First-principles data

With LDA, we obtain for Mg3NiPd2Ga3 in P-62m (remark: doubtful: it includes the strain energy of another functional's geometry) an enthalpy of mixing ΔH_mix from the P-62m end members MgPdGa and MgNiGa of -25.14 meV atom⁻¹.